AgTaO3 [R-3c] by HSE06, on the structure from r²SCAN, of the electrons alone, at long wavelengths -> birefringence in HSE06 0.007, refractive index in HSE06 2.306
VTcTe [F-43m, no. 216] by HSE06, on the structure from r²SCAN+rVV10, of the electrons alone, at long wavelengths -> birefringence in HSE06 0.000, refractive index in HSE06 4.900
La2Ti4O11 [R3c, no. 161] by HSE06, on the structure from r²SCAN, of the electrons alone, at long wavelengths -> birefringence in HSE06 0.079, refractive index in HSE06 2.315
MoTeSe [P63mc, no. 186] by HSE06, on the structure from r²SCAN+rVV10, of the electrons alone, at long wavelengths -> birefringence in HSE06 1.431, refractive index in HSE06 3.745
YTa2O5N [P21, no. 4] by HSE06, on the structure from r²SCAN, of the electrons alone, at long wavelengths -> birefringence in HSE06 0.023, refractive index in HSE06 2.228
GeS2 [P42/nmc] by HSE06, on the structure from r²SCAN+rVV10, of the electrons alone, at long wavelengths -> birefringence in HSE06 0.235, refractive index in HSE06 2.323; vs experiment: GeS2 (amorphous): refractive index = 2.2 (at 589 nm)
γ-selenium dioxide by HSE06, on the structure from r²SCAN+rVV10, of the electrons alone, at long wavelengths -> birefringence in HSE06 0.314, refractive index in HSE06 1.944; vs experiment: SeO2 (P42/mbc): size of the birefringence = 0.03 (at 589 nm), refractive index = 1.76 (at 589 nm)
Ca3MgGeN4 [Pnna, no. 52] by HSE06, on the structure from r²SCAN, of the electrons alone, at long wavelengths -> birefringence in HSE06 0.042, refractive index in HSE06 2.220
ordered Sr0.5Ca0.5O2 [C2/m, no. 12] by HSE06, on the structure from r²SCAN, of the electrons alone, at long wavelengths -> birefringence in HSE06 0.090, refractive index in HSE06 1.737
ReTeSe [F-43m, no. 216] by HSE06, on the structure from r²SCAN+rVV10, of the electrons alone, at long wavelengths -> birefringence in HSE06 0.000, refractive index in HSE06 3.854
Sb4SeS6 [P2, no. 3] by HSE06, on the structure from r²SCAN+rVV10, of the electrons alone, at long wavelengths -> birefringence in HSE06 0.760, refractive index in HSE06 2.910
ilmenite-type LiTaO3 [R-3] by HSE06, on the structure from r²SCAN, of the electrons alone, at long wavelengths -> birefringence in HSE06 0.293; vs experiment: LiTaO3 (R3c): size of the birefringence = 0.002 (stoichiometric, negative sign)